{"compound": "GaAs", "system": "arsenic-on-gallium antisite defect next to a copper-on-gallium substitution, in the q = 0 charge state", "method": "r²SCAN", "Q_As (Bader, single atom at r = 1.4 Å from the defect centre) [e]": -0.33, "Q_As (Bader, single atom at r = 2.0 Å from the defect centre) [e]": 0.07, "q_Bader(As) averaged over 2 atoms 3.1 Å from the defect center [e]": -0.59, "q_Bader(As) averaged over 2 atoms 3.2 Å from the defect center [e]": -0.44, "q_Bader(Ga) averaged over 2 atoms 3.4 Å from the defect center [e]": 0.65, "q_Bader(Ga) averaged over 2 atoms 3.5 Å from the defect center [e]": 0.65}
{"compound": "CuAu-type In0.5Ga0.5As", "system": "sulfur-on-arsenic substitution next to a missing gallium atom, -2 charge state, (001) monolayer superlattice of In and Ga planes approximating the largely random alloy", "method": "r²SCAN", "q_Bader(As) averaged over 2 atoms 2.9 Å from the defect center [e]": -0.53, "Q_As (Bader, single atom at r = 3.1 Å from the defect centre) [e]": -0.53, "Q_Ga (Bader, single atom at r = 3.1 Å from the defect centre) [e]": 0.79, "q_Bader(In) averaged over 2 atoms 3.2 Å from the defect center [e]": 0.81, "q_Bader(As) averaged over 2 atoms 4.1 Å from the defect center [e]": -0.70, "q_Bader(In) averaged over 2 atoms 4.2 Å from the defect center [e]": 0.67}